Simulation summary

compound & symmetry & system & functional & remark & hole effective mass mh* harmonically averaged over directions [m_0] \\
\hline
ZnLi2SiTe4 & I-42m, No. 121 & - & HSE & doubtful & 0.795 \\
As2S2Se & R3m, No. 160 & (0001) plane strained biaxially by -1% & LAK & - & 1.803 \\
BaTiO3 & I4/m & - & r²SCAN & - & 2.243 \\
NaScSn2O6 & R3 & - & vdW-DF-C09 & doubtful & 4.535 \\